Ta2N [P-31m], C bound to the Ta vacancy, C next to 5 Ta, host N displaced off the lattice sites by r2SCAN meta-GGA → C LVM energy (lowest of 3 modes, fixed host) 56 meV, intermediate ħω of the three localized C modes in a rigid host lattice 87 meV, vibrational quantum hν of C in a rigid host (stiffest of three modes) 89 meV
ZnS [F-43m], O on S's site at the perfect screw dislocation, Burgers vector 1/2⟨110⟩, line along ⟨110⟩, core structure: shuffle set, in the middle of a six-membered ring, one defect per 15.2 Å of line by r2SCAN meta-GGA → shortest interatomic distance from O in the bulk crystal (charge state 0) 2.05 Å, net charge on the oxygen atom from Löwdin population analysis, for the bulk defect with total charge 0 -1.24 e, bulk defect relaxation volume (q = 0) -19.0 Å^3
cyclic surface species [CH(SiH3)CHCHCHCH] on the Si termination of Mo5Si3(110) by detailed balance with unit sticking on optB88-vdW//rev-vdW-DF2 (remark: the same calculation in rev-vdW-DF2 missed its lab check on binding energies; some starts fell apart, so it may be short-lived) → log10 k_des (s⁻¹) at 200 °C 2.1, log10 k_des (s⁻¹) at 300 °C 5.2, log10 k_des (s⁻¹) at 400 °C 7.3
amorphous InZnO_x (In/Zn = 5/1), In atom (bonded to 5 O; 3.08 Å from the defect) at interstitial H (charge +1; as a hydroxyl; nearest metals In at 2.6 Å, In at 2.8 Å, In at 2.9 Å, In at 2.9 Å and In at 3.1 Å) by LAK on r2SCAN geometries (remark: such values missed their lab check, which had only other elements; a learned potential made the glass) → ¹¹⁵In nuclear quadrupole coupling constant (C_Q) -159 MHz
the reaction SiH4* → SiH3* + H* on Ni/Si-terminated NiSi(111) precovered with 1.9 Me-amd per nm², 1.54 nm² cell, Me-amd: N,N'-dimethylacetamidinate by harmonic transition-state theory on rev-vdW-DF2 (remark: this method missed its lab check on clean surfaces' barriers; an adsorbed state may be short-lived; the search may have missed a lower arrangement of the layer) → log10(k_1/s⁻¹), forward step, T = 200 °C 7.8, log10(k_1/s⁻¹), forward step, T = 300 °C 8.3, log10(k_1/s⁻¹), forward step, T = 400 °C 8.6
tungsten diffusion along the CSL heterointerface of Mo(110) and β-phase Si3N4(0001), matched at 15:2 surface cells, rotated by 19.5°, Si3N4 strained by 3.6% and 1.5% by DFT (PBEsol) (remark: the same calculation in r2SCAN missed its lab check; an idealized interface) → activation energy Q for diffusion parallel to [-111], incl. any defect formation 4.14 eV, activation energy Q for diffusion parallel to [1-12], incl. any defect formation 4.14 eV, activation energy difference relative to bulk diffusion, along the easiest direction -0.33 eV, ΔQ + E_seg for the direction of lowest activation energy, with ΔQ = Q_gb − Q_bulk -0.36 eV
C on Ga's site with added H near the interface of Si3N4 on the polar faces of GaN, 0.5 Å into the GaN from interface 1, the Ga face, (0001), of GaN against Si3N4 by HSE06 hybrid DFT (remark: one site in one model; not checked against measurements) → passivation energy ΔE_pass w.r.t. molecular H2 at E_F − E_VBM = E_g/2 in GaN (< 0 if exothermic) -1.16 eV
ZnTe [F-43m], Co on Zn's site, net spin 3 μB at charge 0 and 2 μB at charge -1 by HSE06 hybrid DFT → (0/−1) defect level above the top of the valence band 1.60 eV, (0/−1) defect level below the bottom of the conduction band 0.65 eV
InGaZnO4 [P2/m], tungsten–vacancy defect pair (W_In–V_Zn), Ga and Zn ordered in rows, charge 0, spin 1/2, on the In site with 6 O at a mean 2.19 Å, about C1 symmetry, nucleus: W with 7 O at 1.87 to 2.60 Å, part of the defect and with the most spin by HSE06 hybrid DFT (remark: transition-metal guests' couplings missed their lab check; sensitive to the k-mesh; the orbital term is left out, and may be large; the isotropic part lacks core polarization; in a test radical the isotropic part was over 25% off the all-electron value) → anisotropic ¹⁸³W hyperfine coupling constant b (A∥ = a + 2b) -33.6 MHz
ordered AlSb0.5As0.5 [P-4m2], oxygen-for-arsenic substitution, an ordered alloy by HSE06 hybrid DFT → minimum O–Al interatomic distance in charge state +1 1.90 Å, displacement of O from the lattice site in charge state +1 0.65 Å, minimum O–Al interatomic distance in charge state -1 1.85 Å, displacement of O from the lattice site in charge state -1 0.91 Å
silicon-doped AlAs (F-43m) with a dopant concentration of 3.4×10²⁰ atoms/cm³ (1.56% of the aluminum replaced), periodic array of neutral dopants, at the undoped r2SCAN lattice, no spin-orbit coupling by LAK on r2SCAN geometries (remark: not checked against measurements) → relative band velocity at E_F (doped/undoped, with the dopant-array band-folding correction) 0.94, unfolded-band spectral weight at k_F 88 %, proportion of the band's wavefunction weight on Si sites at E = E_F 7.5 %, contribution of the replaced host atom to the band at the Fermi surface before doping 0.9 %
β-Ga2O3 [C2/m], tin–zinc defect pair (Sn_Ga–Zn_Ga), charge +1, spin 1/2, on the Ga site with 4 O at a mean 1.84 Å and the Ga site with 6 O at a mean 2.00 Å, about Cs symmetry, nucleus: Ga with 4 O at 1.83 to 1.87 Å, 4.44 Å from the atom with the most spin, mean of 2 alike by r2SCAN on HSE06 geometries (remark: the isotropic part lacks core polarization; in a test radical the isotropic part was over 25% off the all-electron value) → Fermi contact term for ⁶⁹Ga -6.00 MHz, anisotropic part (A∥ − a_iso)/2 of the ⁶⁹Ga hyperfine interaction 0.72 MHz
H-passivated InN(0001), except at the reaction site, reaction NH3(g) + C2H5* → NH2* + C2H6(g) (exchange with a surface group; the molecule's H atom bonds to the surface group's C atom, and the rest of the molecule stays on the surface) at a surface In atom, H on three top atoms in four, a neighbouring In bears H, 1.30 nm² cell by r2SCAN+rVV10 (remark: not checked against measurements) → surface reaction barrier from the adsorbed reactant, E_act 1.43 eV, transition-state energy relative to the separated reactants -0.15 eV, reverse barrier from the adsorbed products 0.50 eV
zinc at the coincidence interface of rhodium (111) with silicon-terminated 3C-SiC(111), one solute atom per 0.75 nm², matched at 4:3 surface cells, rotated by 30°, SiC strained by 0.7% and 0.7% by r2SCAN meta-GGA (remark: this method missed its lab check; an idealized interface, with no sites tried inside the SiC; the conductor would break within itself first; includes a transfer of charge that parted faces wouldn't have) → change in ideal work of separation per segregant atom, Rice-Wang thermodynamic model, segregant on the SiC fracture surface (negative if embrittling) 0.14 eV, solute-induced change in the work of separation per unit area, with the solute left on the SiC fracture surface 0.03 J/m2
lanthanum-doped HfO2, antipolar orthorhombic phase (Pbca), 6.25% of cation sites doped, 1.56% of oxygen sites vacant as compensation, clamped to the polar phase's (111) plane at -1% biaxial strain, in its own lowest orientation, one quasi-random Hf30La2O63 cell by r2SCAN meta-GGA (remark: not checked against measurements) → smallest pseudocubic lattice constant 5.017 Å, pseudocubic lattice parameter b_pc, with a_pc ≤ b_pc ≤ c_pc 5.085 Å, longest pseudocubic lattice parameter 5.247 Å
atomic O adsorbed on Mo(321) precovered with 10.8 O per nm², 1.67 nm² cell by rev-vdW-DF2 → q_Bader(ads) -1.04 e, adsorption-induced work function shift Δφ -0.10 eV, maximum harmonic vibrational wavenumber of the adsorbate 545 cm-1